DFT results

When the band of the C-C stretch of CH3 bonded to C (mixed with the rock of CH3 bonded to C; the higher in wavenumber of 2 such; one mode per cell) at the reacting site before the step O-Hf(NEtMe)(OH)2* + H2O → O-Hf(OH)3* + HNEtMe (earlier: Hf(NEtMe)4 binds at O-H and loses NEtMe as HNEtMe, then H2O replaces the grafted group's NEtMe with OH, releasing HNEtMe (twice)) on Q³ α-cristobalite SiO₂(101) surface (4.9 SiOH nm⁻²) (supercell cross-section 1.6 nm²) is calculated with PBEsol (remark: such values missed their lab check in r2SCAN+rVV10), the harmonic wavenumber is 1046 cm-1.